Simulation summary

r²SCAN predicts that a Ga atom (bonded to 4 O; 2.58 Å from the defect) at an O vacancy (charge +2; the missing O was bonded to 1 In and 2 Ga; nearest metals In at 2.5 Å, Ga at 2.6 Å, Ga at 2.8 Å, Zn at 3.3 Å and Zn at 3.3 Å) in low-density amorphous structure of InGaZnO4 at 4.75 grams per cubic centimetre (remark: not checked against measurements; a learned potential made the glass; without the cell's charged background, about 0.2 eV higher per unit of positive charge; with the core hole its sign may differ) has an initial-state ΔBE(Ga 1s) vs. the Ga mean in the defect-free film of 0.47 eV and a defect-induced initial-state shift in the Ga 1s binding energy of the same atom of 0.41 eV.